Calculated properties

Within RPBE, a single Ru adatom on Ta(110) under 3% of biaxial tension (remark: the same calculation in r2SCAN+rVV10 missed its lab check on metal adatoms) is found to have an adatom adsorption energy E_ads (gas-phase atom as zero, negative if bound) of -6.399 eV.
an isolated Cu adatom on Cu(111) carrying one O atom per four surface atoms was studied in RPBE (remark: the same calculation in r2SCAN+rVV10 missed its lab check on metal adatoms; the added element's arrangement is assumed), where its adatom adsorption energy E_ads (gas-phase atom as zero, negative if bound) equals -2.565 eV.
a single Mo adatom on Ru(0001) with In in a quarter of its top layer was studied in RPBE (remark: the same calculation in r2SCAN+rVV10 missed its lab check on metal adatoms; the added element's arrangement is assumed), where its adatom adsorption energy E_ads (gas-phase atom as zero, negative if bound) equals -4.686 eV.
Within r2SCAN+rVV10, a single Mo adatom on Mo(110) with Cr in a quarter of its top layer (remark: this method missed its lab check on metal adatoms; the added element's arrangement is assumed) is found to have an adatom adsorption energy E_ads (gas-phase atom as zero, negative if bound) of -4.873 eV.
a single Cu adatom on W(110) with Ir in a quarter of its top layer was studied in PBEsol (remark: the same calculation in r2SCAN+rVV10 missed its lab check on metal adatoms; the added element's arrangement is assumed), where its adatom adsorption energy E_ads (gas-phase atom as zero, negative if bound) equals -3.865 eV.
Within r2SCAN+rVV10, an Ir self-adatom on Ir(111) with 25 at.% Mn in the outermost layer (remark: this method missed its lab check on metal adatoms; the added element's arrangement is assumed) is found to have an adatom adsorption energy E_ads (gas-phase atom as zero, negative if bound) of -5.924 eV.
Within r2SCAN+rVV10, an adsorbed Cu monomer on Co(0001) stretched biaxially by 3% (remark: this method missed its lab check on metal adatoms) is found to have an adatom adsorption energy E_ads (gas-phase atom as zero, negative if bound) of -3.339 eV.
an isolated Si atom on a single MoS2 layer was studied in r2SCAN+rVV10 (remark: not checked against measurements; functionals disagree on its spin), where its adatom adsorption energy E_ads (gas-phase atom as zero, negative if bound) equals -1.523 eV.